Q: What does r2SCAN give for LaIrPtSi₂ (I4mm, no. 107)?
A: The net magnetic moment μ is 0.0 μB/atom.

Task: estimate the r2SCAN result for K₃NbAs₂ (Ibam, no. 72).
Answer: net magnetic moment μ 0.0 μB/atom

Task: estimate the r2SCANh result for tetragonal CsPb2Br5 (I4/mcm).
Answer: net magnetic moment μ 0.0 μB/atom

Q: What does r2SCAN+rVV10 give for Sr2SnTe3 (Imm2)?
A: The net magnetic moment μ is 0.0 μB/atom.